Sc4IrAu [P4/mmm] | WC (remark: doubtful: a missing or small moment may come from starting with too little spin, or none) | magnetic moment per atom: 0.00 μ_B/atom